DFT results

amorphous HfO2 with 6.7 OH per nm², reaction O-H* + HfCp(OMe)3 → O-Hf(OMe)3* + CpH (HfCp(OMe)3 = (cyclopentadienyl)trimethoxohafnium) at a full inhibitor layer of bis(dimethylamino)dimethylsilane (bound by SiMe2(NMe2)2 + H* → SiC4H12N* + C2H7N; 1.7 per nm²), 1.19 nm² cell by optB88-vdW//r2SCAN+rVV10 (remark: not checked against measurements; one patch of a glass that a learned potential made) -> E_TS relative to the separated reactants 0.11 eV, activation barrier from the adsorbed state 1.13 eV, inhibitor-induced shift in transition-state energy (inhibited minus uninhibited surface, each at its best site) 1.74 eV, reaction energy with the products still adsorbed, referenced to the separated reactants -1.95 eV, overall reaction energy, separated reactants to separated products -1.40 eV
pristine (100) surface of TiN, reaction [C5H4N]* + RuCp2 → C5H5* + [C5H4N]Ru(C5H5)* (RuCp2 = bis(cyclopentadienyl)ruthenium) at a full inhibitor layer of pyridine (bound by pyridine → C5H4N* + ½ H2; 4.5 per nm²), less one molecule per cell,, 1.78 nm² of surface per supercell by rev-vdW-DF2//r2SCAN+rVV10 (remark: not checked against measurements; a structure isn't fully relaxed; from a constrained structure, not a true saddle) -> E_TS relative to the separated reactants 6.18 eV, activation barrier from the adsorbed state 6.68 eV
amorphous InGaZnO₄ (a-InGaZnO₄), In atom (bonded to 6 O at 2.09 to 2.38 Å), pristine structure from quench run 2 by r2SCAN with semicore states (remark: such values missed their lab check, which had only other elements; a learned potential made the glass) -> C_Q(¹¹⁵In) 223 MHz
antipolar orthorhombic (Pbca) ZrO2 with Y on 3.12% of the cation sites and Nb on 3.12% of the cation sites, stress-free, one quasi-random Zr30YNbO64 cell by r2SCAN+rVV10 -> effective coordination number around O 3.4, average bond length of O 2.145 Å
Si(111), with one H on each top Si atom, etch step (*Si)GeH(OH)2 + HCl(g) → *SiH + GeHCl(OH)2(g) (HCl breaking the last Ge-Si back bond), 1.15 nm² cell by HSE06-D3(BJ)//r2SCAN+rVV10 with a CCSD(T) cluster correction (remark: r2SCAN+rVV10 missed its lab check on barriers) -> activation energy from the adsorbed state 1.82 eV, TS energy relative to isolated reactants 1.53 eV, reverse activation energy relative to the adsorbed products 2.02 eV
an extra Mo atom in amorphous Ta2O5, charge +5, Fermi level at mid-gap, mean over cells' lowest sites by DD-PBE0 on r2SCAN geometries (remark: not checked against measurements; a learned potential made the glass) -> E_sol (ref. free Mo atom) -8.06 eV
amorphous Ga-Zn-O with Ga:Zn = 1:2, O atom (neighbours Zn at 1.90 Å (which has 3 O), Zn at 1.97 Å (4 O), Ga at 2.07 Å (4 O), Zn at 2.11 Å (4 O); 2.58 Å from the defect) at an O vacancy (charge +1; the missing O was bonded to 1 Ga and 3 Zn; nearest metals Ga at 2.0 Å, Zn at 2.1 Å, Zn at 2.3 Å, Zn at 2.4 Å and Zn at 3.5 Å) by HSE06 on r2SCAN geometries (remark: a learned potential made the glass; this form is never the stable one in HSE06) -> atomic s spin population ρ_s in the PAW sphere 0.011 electrons, atomic p spin population (PAW sphere) 0.045 electrons
bare, unpassivated (110) RuAl, O atom (in O3Ru; bonded to Ru, and to 2 Al and Ru of the surface) of reacted RuO4 (split into O2Ru (on Al and Ru) and 2 × O (on Al and Ru)), surface coverage 1.00 nm⁻² by r2SCAN on r2SCAN+rVV10 geometries (remark: other products may be lower) -> net Bader charge of the oxygen atom in the ground state -1.40 e, O Bader charge (core-hole state, incl. hole charge) -0.93 e, Bader electrons gained by the adsorbate upon core-hole creation (overestimates the charge transfer) 0.63